First-principles data

1. RhPt [P4/mmm, tetragonal]: PET-OMat-S (machine-learned potential) enthalpy of mixing ΔH$_{mix}$ with respect to pure Fm-3m platinum and Fm-3m rhodium -24.63 meV atom⁻¹